DFT results

At the PBEsol on HSE06 geometries level, the Va$_{O}$–W$_{Hf}$ pair in ZrHfO$_{4}$ in Pc (polar orthorhombic phase, Hf and Zr in alternate (001) planes, charge 0, spin 1, on the O site with 2 Hf and 2 Zr at a mean 2.19 Å, about C1 symmetry, nucleus: O with 1 Hf at 2.14 Å, 2 Zr at 2.15 to 2.21 Å and 1 W at 2.17 Å, 2.17 Å from the atom with the most spin) shows an isotropic ¹⁷O hyperfine coupling a of 2.73 MHz, an axial ¹⁷O hyperfine coupling b (A∥ = a + 2b) of 1.57 MHz, a quadrupole coupling eQVzz/h of ¹⁷O of -2.93 MHz and a net spin on the atom (in its Voronoi cell) of 0.061 electrons.

At the PBEsol on HSE06 geometries level, the F$_{O}$–F$_{O}$ pair in α-Al$_{2}$O$_{3}$ (charge -1, spin 1/2, about C1 symmetry, nucleus: O with 3 Al at 1.82 to 1.89 Å, 2.45 Å from the atom with the most spin) (remark: this charge is never the stable one) shows an isotropic ¹⁷O hyperfine coupling a of -75.0 MHz, an axial ¹⁷O hyperfine coupling b (A∥ = a + 2b) of -5.78 MHz, a quadrupole coupling eQVzz/h of ¹⁷O of 2.87 MHz and a net spin on the atom (in its Voronoi cell) of 0.047 electrons.